{"formula": "MgZnO2", "sg": "Pmc21", "case": "Bi on Mg's site, an ordered alloy", "xc": "DFT-HSE06", "remark": "this charge state isn't settled", "shortest Bi–O bond length, q = +3 [Å]": 1.99, "Δr(Bi) from the lattice site, q = +3 [Å]": 0.13, "shortest Bi–O bond length, q = +2 [Å]": 2.10, "Δr(Bi) from the lattice site, q = +2 [Å]": 0.05}
{"formula": "cubic SrTiO₃", "sg": "Pm3̄m", "case": "Sr-site Bi", "xc": "DFT-HSE06", "shortest Bi–O bond length, q = +1 [Å]": 2.21, "Δr(Bi) from the lattice site, q = +1 [Å]": 0.43}
{"formula": "rhombohedral BaTiO₃", "case": "Ba-site Bi", "xc": "DD-RSH-CAM", "shortest Bi–O bond length, q = +1 [Å]": 2.23, "Δr(Bi) from the lattice site, q = +1 [Å]": 0.62, "shortest Bi–O bond length, q = 0 [Å]": 2.23, "Δr(Bi) from the lattice site, q = 0 [Å]": 0.63}